Calculated properties

tetragonal CHN (No. 107) / rev-vdW-DF2 / mean electron effective mass: 1.07 m_e
silver zinc chloride (Ag2ZnCl4) (No. 40) / PBEsol / mean electron effective mass: 0.38 m_e
Hg2Zn5Te7 (I-4m2) / PBEsol / mean electron effective mass: 0.04 m_e
C3H9ClSi (No. 11), +5.4% shear deformation between [001] and [010] / rVV10 / mean electron effective mass: 0.53 m_e